| crystal | space group | system | method | remark | result |
|---|---|---|---|---|---|
| elemental silicon (Si) | Fd-3m, No. 227 | Pd on Si's site at the Frank partial of interstitial type, Burgers vector 1/3⟨111⟩, line along ⟨110⟩, fault plane (111), core structure: 5/7 ring, with every atom fourfold, one defect per 15.4 Å of line | r2SCAN meta-GGA | this method missed its lab check | binding energy to the dislocation (positive if they attract, Fermi level 0.16 eV above the valence band) 1.59 eV; binding energy to the dislocation (positive if they attract, Fermi level 0.42 eV above the valence band) 1.66 eV |
| amorphous ternary oxide containing indium and gallium in a mole ratio of 3 to 1 | - | In atom (neighbours O at 2.09, 2.16, 2.18, 2.21 and 2.29 Å; H at 1.92 Å; nearest metal In at 3.15 Å; 1.92 Å from the defect) at an O vacancy holding two H (charge +2; as one H on metal and a hydroxyl; the missing O was bonded to 3 In and 1 Ga; nearest metals In at 2.1 Å, Ga at 2.2 Å, In at 2.2 Å, In at 2.5 Å and In at 3.4 Å) | LAK on r2SCAN geometries | such values missed their lab check, which had only other elements; a learned potential made the glass | quadrupole coupling C_Q of ¹¹⁵In 131 MHz; field-gradient asymmetry η 0.54 |
| aluminium nitride (AlN) | - | carbon-carbon pair (C_{N}–C_{N}), charge +1, spin 1/2, about Cs symmetry, nucleus: Al with 3 N at 1.86 to 1.91 Å and 1 C at 2.16 Å, 2.16 Å from the atom with the most spin, mean of 2 alike | HSE06 hybrid DFT | this charge is never the stable one; the isotropic part lacks core polarization | isotropic ²⁷Al hyperfine coupling a 71.4 MHz; axial ²⁷Al hyperfine coupling b (A∥ = a + 2b) 9.22 MHz |
| SiO2 on Si0.5Ge0.5(001) biaxially strained to the Si lattice constant | - | Si atom (bonded to 1 H at 1.62 Å, 2 Si at 2.33 to 2.34 Å and 2 Ge at 2.37 to 2.58 Å; bonded to the added H; 8.9 Å into the Si0.5Ge0.5 from the interface) at interstitial H (charge -1; 7.9 Å into the Si0.5Ge0.5 from the interface) in a stack | HSE06 hybrid DFT | one small model of the interface; the alloy is an ordered stand-in | intrinsic-atomic-orbital (IAO) charge of Si (ground state) 0.13 e |
| Ta in place of one Mo atom 5.2 Å below the Mo(111) surface | - | - | rev-vdW-DF2 | - | height of Ta above the clean surface's top atoms -5.17 Å; displacement of Ta from the lattice site 0.03 Å; distance from Ta to the nearest Mo 2.67 Å; Bader charge of Ta 0.51 e; largest displacement of a host atom 0.04 Å |
| platinum dialuminide (PtAl2) | Fm-3m, No. 225 | CaF2-type lattice under a superposed hydrostatic pressure of 4 GPa, sheared in the (001) plane in the [110] direction, other stresses relaxed, referenced to the compressed state | r2SCAN meta-GGA | - | strain normal to the plane (at 1.4% shear strain) 0.0 %; strain normal to the plane (at 3.5% shear strain) -0.1 %; strain normal to the plane (at 7% shear strain) -0.5 % |
| 4H-carborundum | - | titanium-chlorine pair (Ti_{Si}–Cl_{C}), 4H polytype, charge -1, spin 1, on the quasi-cubic site of C and the quasi-cubic site of Si, about Cs symmetry, nucleus: Ti with 4 C at 2.05 to 2.47 Å and 1 Cl at 2.37 Å, part of the defect and with the most spin | r2SCAN on HSE06 geometries | transition-metal guests' couplings missed their lab check; the orbital term is left out, and may be large; in a test radical the isotropic part was over 25% off the all-electron value | axial ⁴⁷Ti hyperfine coupling b (A∥ = a + 2b) -4.29 MHz |
| amorphous In-Ga-Zn oxide (In:Ga:Zn = 5:1:6) | - | O atom (bonded to 3 In and 1 Ga; 3.06 Å from the defect) at an O vacancy with one H 2.1 Å away (charge -1; as H on metal; the missing O was bonded to 2 In and 2 Zn; the metals nearest to the vacant site are In at 1.4 Å, Zn at 2.2 Å, Zn at 2.6 Å, Zn at 2.7 Å and In at 2.7 Å) | r2SCAN meta-GGA | such values missed their lab check; a learned potential made the glass; the structure isn't a minimum in HSE06; it may ionize in a larger cell; metals trap two of the electrons, and in HSE06 such forms are almost never as stable as charge +1 | quadrupole coupling C_Q of ¹⁷O 2.12 MHz; field-gradient asymmetry η 0.67 |
| magnesia (MgO) | - | nickel dopant on a magnesium site (Ni_{Mg}), total spin moment of 0 μB in the +2 charge state and 1 μB in the +1 charge state | DD-r2SCAN | a lower electronic state was found; such values missed their lab check | vertical emission energy if radiative (electron capture at charge +2) 5.99 eV; vertical photoionization energy (hole release from charge +2) 2.63 eV |
| a-InGaZnO (In:Ga:Zn = 10:1:1) | - | O atom (bonded to 4 In; 3.42 Å from the defect) at interstitial H (charge +1; as a hydroxyl; nearest metals In at 2.6 Å, In at 2.6 Å, Zn at 2.7 Å, In at 2.8 Å and In at 3.3 Å) | HSE06 on r2SCAN geometries | such values missed their lab check; a learned potential made the glass; the sign means little, as η is near 1 | quadrupole coupling C_Q of ¹⁷O 2.63 MHz |
| amorphous SiO2 with 4.1 OH groups/nm² | - | N atom (in C11H24HfN3; bonded to H, 2 C and Hf; donating an H bond to O) of reacted HfCp(NMe2)3 (turned into C11H24HfN3 (with H from the slab, on O)), adsorbed at an areal density of 0.69/nm² | PBEsol ΔSCF on r2SCAN+rVV10 geometries | not checked against measurements; one small patch, and a learned potential made the glass; the surface is metastable, as it has a lower form; other products may be lower | core-level N 1s binding-energy shift (relative to N bonded to 2 C and Hf in gaseous HfCp(NMe2)3, a mean over 3 such atoms) 1.99 eV |
| gas-phase dissociative electron attachment e⁻ + SeH(OSiMe3) → SeH⁻ + OSiMe3 | - | - | ωB97M-V//ωB97X-D3(BJ) | not checked against measurements | thermochemical threshold energy at 0 K 0.56 eV |
| fluorinated (001)-oriented m-HfO2 slab with 7.6 bridge-bonded F atoms per nm² | - | C atom (bonded to 2 H, C and Zn) of intact adsorbed ZnEt2, adsorbed at an areal density of 0.95/nm² | r2SCAN+rVV10 | one of several forms of this termination; the surface is metastable, as it has a lower form | shortest bond length C-H 1.09 Å; longest bond length C-H 1.10 Å; bond length C-C 1.53 Å; bond length C-Zn 1.94 Å; height above the adsorbate-free surface's top heavy atom 2.7 Å |
| phosphorus-doped SnO2 (P42/mnm) with [P_Sn] = 5.7×10²⁰ cm⁻³ (2.08% of that sublattice) | - | periodically doped with neutral impurities, r2SCAN cell parameters from before doping, excluding SOC | TASK on r2SCAN geometries | not checked against measurements | Fermi level above the conduction band edge (undoped host with as many electrons in rigid bands) 0.827 eV; density of states at the Fermi level (undoped host with as many electrons in rigid bands) 1.2e+21 per eV per cm³ |
| AlCp adsorbed on Al-terminated Ni2Al3(10-11) | - | - | RPBE//rev-vdW-DF2 | the same calculation in rev-vdW-DF2 missed its lab check | formation energy (against AlCp(g)) -1.34 eV; formation energy (against Al(s), CH4(g) and H2(g)) 5.89 eV |
| bixbyite In2O3 | Ia-3 | Se on O's site, net spin 0 μB at charge +6 and 1 μB at charge +5 | HSE06 hybrid DFT | it has rearranged away from the named sites; one charge is never the lowest (negative U); an unsure charge correction; from an extrapolated curve; such values missed their lab check | relaxation energy (charge +5, from the geometry of charge +6) 1.99 eV |
| amorphous ternary oxide containing gallium and zinc in a mole ratio of 1 to 1 | - | Ga atom (bonded to 4 O; 3.87 Å from the defect) at an O vacancy holding one H (charge +1; as H on metal; the missing O was bonded to 1 Ga and 2 Zn; nearest metals Zn at 1.6 Å, Zn at 1.9 Å, Ga at 2.8 Å, Ga at 3.2 Å and Ga at 3.4 Å) | r2SCAN meta-GGA | such values missed their lab check; a learned potential made the glass; includes a lasting rearrangement of the glass | quadrupole coupling C_Q of ⁷¹Ga 12.5 MHz; field-gradient asymmetry η 0.76 |
| reactant complex of the gas-phase oxidative addition NbHCp2 + SiH2Cl2 → NbH2(SiHCl2)Cp2 | - | triplet spin state | r2SCAN-D4//ωB97X-D3(BJ) | not checked against measurements | enthalpy at 298 K relative to the separated reactants -16.0 kJ/mol |
| heavily doped SiGe (F-43m) with 3.12% substitution of Si by O ([O] = 7.3×10²⁰ cm⁻³) | - | ordered alloy, periodic array of neutral dopants, at the undoped r2SCAN lattice, second-lowest competing form, site symmetry -43m | r2SCAN meta-GGA | not checked against measurements | energy relative to the preferred form with site symmetry 3m 0.10 eV; mean nearest-neighbor distance of O 2.224 Å; displacement of O from the lattice site 0.00 Å |
| amorphous ternary oxide containing indium and zinc in a mole ratio of 1 to 3 | - | O atom (neighbours Zn at 1.91 Å (which has 3 O), In at 2.11 Å (6 O), Zn at 2.13 Å (4 O), Zn at 2.18 Å (4 O); 2.73 Å from the defect) at an O vacancy (charge +2; the missing O was bonded to 4 Zn; nearest metals Zn at 1.5 Å, Zn at 1.9 Å, Zn at 2.8 Å, Zn at 2.9 Å and Zn at 3.0 Å) | LAK ΔSCF on r2SCAN geometries | not checked against measurements; a learned potential made the glass; includes a lasting rearrangement of the glass; without the cell's charged background, about 0.2 eV higher per unit of positive charge | core-level O 1s binding-energy shift (relative to its element's mean in the defect-free film) 0.53 eV |
| a-InGaZnO (In:Ga:Zn = 1:3:6) | - | Zn atom (with a share of the trapped electrons; neighbours O at 1.99, 2.03 and 2.15 Å; nearest metal Zn at 2.41 Å; 2.61 Å from the defect) at interstitial H (charge -1; as a hydroxyl; nearest metals Zn at 2.6 Å, Zn at 2.6 Å, Zn at 2.6 Å, Ga at 2.6 Å and Zn at 2.8 Å) | HSE06 ΔSCF on r2SCAN geometries | not checked against measurements; a learned potential made the glass; it may ionize in a larger cell; metals trap two of the electrons, and in HSE06 such forms are almost never as stable as charge +1; includes a lasting rearrangement of the glass; without the cell's charged background, about 0.2 eV higher per unit of positive charge | core-level Zn 2p binding-energy shift (relative to its element's mean in the defect-free film) -0.06 eV |
| bare wurtzite ZnO(10-10) | - | ordered monolayer of the phosphonic acid C11H25O4P (R-PO(OH)2 → RPO3H* + H*, R = 11-hydroxyundecyl, H* on a surface anion), grafting density 2.39 molecules/nm², 2 per simulation cell | rev-vdW-DF2 | this kind of calculation missed its lab check; such tilts were far too large; protons moved, so the layer isn't quite the equation's product | mean tilt of the tails from the surface normal 64 degrees |
| BN | F-43m | Zr on B's site, neutral, 1 unpaired electron | r2SCAN + T-matrix | not checked against measurements; leaves out scattering by the defect's spin or reorientation; the force constants are rough | lowest resonant phonon-scattering frequency (sharp or broad, from the scattering phase shifts) 3.4 THz |
| transition state in the aqueous cleavage of the Si-Cl bond of Si(SiH3)3-Cl (a cluster model of silicon after a halogen's etch) by HF | - | no further explicit waters, etchant at 1 mol/L, direct path with no adduct; at this point: Si-F forms, Si-Cl breaks and H transfer | ωB97M-V/SMD//B3LYP-D4 | - | Si-Cl Wiberg bond order (bond to the leaving group) 0.32; intrinsic atomic orbital charge on the central Si 0.33 e; intrinsic atomic orbital charge on the leaving Cl -0.53 e; Si-F Wiberg bond order (forming bond) 0.21 |
| monolayer CuInP2Se6 in the CuInP2S6 structure | - | paraelectric structure with the lattice parameters of the polar phase, at a biaxial strain of -1% | DFT-LDA | not checked against measurements | energy relative to the polar form 25.83 meV per 10-atom cell |
| the aqueous cleavage of the Si-H bond of Si(GeH3)3-H (a cluster model of SiGe) by F⁻ with NH4⁺ | - | 3 further explicit waters, etchant at 1 mol/L, its parts already together, associative path | r2SCAN-D4/SMD//B3LYP-D4 | this method missed its lab check | Gibbs energy barrier at 25 °C (largest rise from the reactants or any minimum reached first) 92.9 kJ/mol; log10 of the Eyring rate per bond in s⁻¹ (25 °C, 1 mol/L of preassociated etchant) -3.5 |
| α-quartz GeO2 | P3121 | N on O's site, net spin 2 μB at charge +1 and 1 μB at charge 0 | HSE06 hybrid DFT | the same atoms are lower as another defect; such energies were too low in their lab check | vertical emission energy if radiative (electron capture at charge +1) 2.42 eV; vertical photoionization energy (electron release from charge 0) 5.51 eV; vertical emission energy if radiative (hole capture at charge 0) 0.07 eV; vertical photoionization energy (hole release from charge +1) 3.17 eV |
| gas-phase abstraction Sc(Me-amd)Cp2 + OH → Sc(CH3NC(CH2)NCH3)Cp2 + H2O | - | Me-amd: N,N'-dimethylacetamidinate | PBE0-D3(BJ)//ωB97X-D3(BJ) | the same calculation in ωB97M-V missed its lab check on activation energies | activation enthalpy at 298 K (from separated reactants, doublet path) -16.7 kJ/mol |
| interstitial carbon close to the interface of SiO2 with the (11-20) face of 4H-SiC | - | 1.3 Å into the amorphous SiO2 from interface 2, bonded to 1 C + 1 H + 1 O + 1 Si at charge +2, bonded to 1 O + 2 Si at charge -2 | HSE06 hybrid DFT | one site in one model; a metastable level; the defect moves or rebonds away from this site; this method missed its lab check | transition level above valence band of amorphous SiO2 (+1/0) 2.42 eV; transition level below conduction band of amorphous SiO2 (+1/0) 5.05 eV |
| near-interface As vacancy at Al2O3 on As-terminated GaAs(001) | - | 6.5 Å into the GaAs from interface 1, the upper As-terminated (001) face of GaAs against Al2O3, at a site bonded to 4 Ga | r2SCAN meta-GGA | one site in one model; a metastable level in HSE06; the defect moves or rebonds away from this site; not converged with the cell's size; the same calculation in HSE06 missed its lab check | transition level above valence band of GaAs (-1/-2) 0.65 eV; transition level above valence band of GaAs (-2/-3) 0.35 eV |
| m-zirconium oxide | - | tantalum-lanthanum pair (Ta_{Zr}–La_{Zr}), charge -1, spin 1/2, about C1 symmetry, nucleus: Zr with 7 O at 2.05 to 2.27 Å, 3.41 Å from the atom with the most spin | r2SCAN on HSE06 geometries | hardly checked against measurements for such a metal; the isotropic part is numerically unsure by about 3 MHz; the isotropic part lacks core polarization; in a test radical the isotropic part was over 25% off the all-electron value | isotropic ⁹¹Zr hyperfine coupling a -10.7 MHz |
| reaction WOCl4(g) + CH3OH(g) → W(s) + CO(g) + 1/2 O2(g) + 4 HCl(g) | - | - | r2SCAN+rVV10//rev-vdW-DF2 | this method missed its lab check, putting depositions too far uphill | electronic reaction energy 5.49 eV; reaction free energy with each gas at 1 bar (200 °C) 2.78 eV; reaction free energy with each gas at 1 bar (300 °C) 2.31 eV; reaction free energy with each gas at 1 bar (400 °C) 1.84 eV |